DFT results

- lone Nb adatom on the Ru(0001)-(1×1)-H surface with H at the fcc sites: r2SCAN+rVV10 shortest interatomic distance to H at the top of the lowest hopping barrier 2.10 Å, transition-state height above the clean surface's topmost atom, for the lowest-barrier hop 0.83 Å, net atomic charge from Bader analysis at the saddle of the easiest hop 1.01 e, magnitude of the adatom's Hirshfeld magnetic moment (spin only) at the easiest hop's transition state 0.00 μ_B